Calculated properties

Task: estimate the r2SCAN meta-GGA result for PbGa$_{4}$O$_{7}$ [Pmn2$_{1}$].
Answer: ρ 5.71 g/cm³, formation energy ΔE$_{cp}$ relative to the most competing phases 45 meV/atom and atomisation energy per atom 4.74 eV per atom

Task: estimate the r2SCAN+rVV10 result for CaThI$_{6}$ [P$\bar{3}$1c].
Answer: ρ 4.95 g/cm³, formation energy ΔE$_{cp}$ relative to the most competing phases 42 meV/atom and atomisation energy per atom 3.66 eV per atom

Task: estimate the r2SCAN meta-GGA result for YCo$_{2}$Ga$_{3}$ [Cmcm].
Answer: ρ 7.37 g/cm³, formation energy ΔE$_{cp}$ relative to the most competing phases 53 meV/atom, atomisation energy per atom 4.09 eV per atom and D(E$_{F}$) 0.52 per eV per atom

Q: What does r2SCAN meta-GGA give for Ac2PuO6 [P-3m1]?
A: The ρ is 9.47 g/cm³, the formation energy ΔE$_{cp}$ relative to the most competing phases is 29 meV/atom and the atomisation energy per atom is 6.33 eV per atom.

Task: estimate the rev-vdW-DF2 result for Hf$_{2}$GaSb$_{3}$ [P$\bar{4}$m2].
Answer: ρ 9.91 g/cm³, formation energy ΔE$_{cp}$ relative to the most competing phases -28 meV/atom and D(E$_{F}$) 0.39 per eV per atom

Task: estimate the r2SCAN+rVV10 result for HfSe [P$\bar{6}$m2].
Answer: ρ 11.18 g/cm³, formation energy ΔE$_{cp}$ relative to the most competing phases -70 meV/atom, atomisation energy per atom 6.07 eV per atom and D(E$_{F}$) 0.06 per eV per atom

Task: estimate the r2SCAN meta-GGA result for Si$_{2}$BP [I2$_{1}$2$_{1}$2$_{1}$].
Answer: ρ 2.64 g/cm³, formation energy ΔE$_{cp}$ relative to the most competing phases 137 meV/atom and atomisation energy per atom 4.83 eV per atom

Q: What does r2SCAN meta-GGA give for Sr2TcO4 [I4/mmm]?
A: The ρ is 5.73 g/cm³, the formation energy ΔE$_{cp}$ relative to the most competing phases is -19 meV/atom and the atomisation energy per atom is 5.65 eV per atom.